crystal & case & method & remark & result \\
\hline
bare Ru(0001) & reaction Hf(NO3)4 → HfN4O12* (with its ring open) at a full inhibitor layer of aniline (bound by aniline → C6H6N* + ½ H2; 1.9 per nm²), 1.57 nm² cell & optB88-vdW//r2SCAN+rVV10 & not checked against measurements; from a constrained structure, not a true saddle & TS energy relative to separated reactants -3.29 eV; activation energy E_a referenced to the adsorbed state -0.03 eV \\
the gas-phase reaction V(NiPr2)4 → V(NiPr2)3 + NiPr2 & - & PBE0-D3(BJ) & - & reactant V-N distance to the leaving group 1.896 Å; overall Wiberg-Mayer bond order between the leaving ligand and the rest of the complex 0.91; inverse compliance constant of the breaking bond 274 N/m; total Bader charge of the departing ligand in the reactant complex -0.50 e; non-ZPE-corrected dissociation energy to fragments in their unrelaxed geometries 319 kJ/mol \\